First-principles data

(CH3)2NNH2(ad) on a Mo(110) slab preloaded with 2.3 acac ligands per nm², 1.75 nm² cell, acac: acetylacetonate
functional: optB88-vdW//rev-vdW-DF2
remark: the same calculation in rev-vdW-DF2 missed its lab check on clean surfaces; the layer has a lower arrangement that the search missed; the clean surface's cell may differ in width
change in E_ads with respect to the pristine surface (positive = less strongly bound): 0.62 eV